Calculated properties

DD-PBE0 on HSE06 geometries run on ferroelectric orthorhombic HfO2, vacancy-vacancy pair (V_O–V_O), -1 charge state, spin-1/2, at O sites with 4 and 4 Hf neighbors at average distances of 2.18 and 2.18 Å respectively, near-C1 symmetry (remark: this charge is never the stable one; the electron may be partly the host's own) finished: total hafnium spin population = 0.72 electrons, total oxygen spin population = 0.28 electrons
HSE06 run on HfZrO4 (Pc), vacancy of Hf, polar orthorhombic phase, Hf and Zr in alternate (001) planes, charge -3, spin 1/2, about C1 symmetry (remark: this charge is never the stable one) finished: total hafnium spin population = -0.01 electrons, total oxygen spin population = 1.02 electrons, total zirconium spin population = -0.01 electrons
DD-PBE0 on HSE06 geometries run on α-quartz SiO2 (P3_221), Hf-O pair (Hf_Si–O_i), spin-1/2 center with charge -1 and roughly C1 symmetry finished: total hafnium spin population = -0.02 electrons, total oxygen spin population = 1.04 electrons, total silicon spin population = -0.02 electrons
PBEsol on HSE06 geometries run on hafnon (HfSiO4), Si-on-Hf antisite (Si_Hf), spin-1/2 center with charge -1 and roughly C1 symmetry finished: total hafnium spin population = 0.01 electrons, total oxygen spin population = 0.38 electrons, total silicon spin population = 0.60 electrons